Computed values

According to HSE06 hybrid DFT, Al on Hf's site next to Ta on Hf's site in HfO2 [Pca21] (in its lowest form at each charge) (remark: the supercell may bias an open shell's anisotropy; it may have changed its form; not checked against measurements) has a (0/-1) charge transition level above the VBM at -2% biaxial strain in the (001) plane of 5.016 eV. At the HSE06 hybrid DFT level, substitutional carbon on the oxygen site complexed with substitutional lanthanum on the zirconium site in monoclinic zirconia [P2_1/c, No. 14] (ground-state configuration in each charge state) (remark: the supercell may bias an open shell's anisotropy; its two charges lie on unlike sites or axes; it may have changed its form; not checked against measurements) shows a (+3/0) charge transition level above the VBM at -2% biaxial strain in the (001) plane of 2.993 eV. According to HSE06 hybrid DFT, substitutional tantalum on the hafnium site complexed with interstitial oxygen in ordered Hf0.5Zr0.5O2 [Pc, No. 7] (ordered phase of the alloy, minimum-energy defect configuration at each q) (remark: it may have changed its form; not checked against measurements) has a (+1/-1) charge transition level above the VBM at -2% biaxial strain in the (001) plane of 2.031 eV. According to HSE06 hybrid DFT, substitutional boron on the carbon site complexed with substitutional beryllium on the silicon site in 4H-silicon carbide [P6_3mc, No. 186] (ground-state configuration in each charge state) (remark: the pair may not be bound; a charge isn't stable at this strain; not checked against measurements) has a (-2/-3) charge transition level above the VBM at -2% biaxial strain in the (001) plane of 3.071 eV.